Computed values

* Hf2Pt3Au (P4mm, tetragonal): r2SCAN nearest neighbours (Hf–Pt) 2.76 Å, nearest neighbours (Pt–Pt) 2.78 Å, nearest neighbours (Pt–Au) 2.80 Å